Simulation summary

r²SCAN+rVV10 predicts that Cs2HgS2 (space group Pbam) has a calculated lowest direct bandgap of 2.65 eV and a calculated E_g (with SOC) of 2.60 eV.
r²SCAN+U+rVV10 predicts that InSnVF6 (space group P1) has an effective hole mass in the layer plane of 3.5 m_e, a hole density-of-states effective mass of 4.5 m_e, an effective density of states at the valence band edge at 300 K of 2.4e+20 per cm³, a splitting between the top valence band and the next same-spin band of 0.16 eV and an energy distance to the opposite-spin VBM of 0.37 eV.
r²SCAN+U predicts that Ga2CrSbO8 (space group Cmmm) has a heat of formation of -1.9 eV/atom.
r²SCAN shifted to the HSE06 gap gives KAlP (space group C2/m) a long-wavelength refractive index of 2.67, a high-frequency relative permittivity of 7.12, a n(589 nm) of 3.07, a birefringence in the long-wavelength limit of 0.261, a birefringence at 589 nm of 0.591 and a direct absorption onset at α = 1 μm⁻¹ of 2.18 eV.